| compound | space group | case | theory | result |
|---|---|---|---|---|
| Sr2CuFeO3S | P4/nmm | (100) surface, 5.8 Å film | DFT-r2SCAN | mean nearest-neighbour distance 2.142 Å; film thickness t from the outermost nuclear positions 4.375 Å; min. internuclear distance 1.838 Å |
| Sc4Ag2CuAl | R-3m | Zn substituting for Ag, 1 in 8 | DFT-r2SCAN | ΔE_sub -0.41 eV |